Simulation summary

c-boron nitride, Co substitutional on B (Co$_\text{B}$), charge -1, spin 3/2, about Td symmetry, nucleus: B with 4 N at 1.50 to 1.58 Å, 2.59 Å from the atom with the most spin, mean of 12 alike by HSE06 (remark: in a test radical the isotropic part was over 25% off the all-electron value) → principal ¹¹B hyperfine value (smallest in size) -0.74 MHz, principal ¹¹B hyperfine value (middle in size) -1.06 MHz, principal ¹¹B hyperfine value (largest in size) 2.79 MHz, core-polarization part of the isotropic ¹¹B hyperfine coupling 0.09 MHz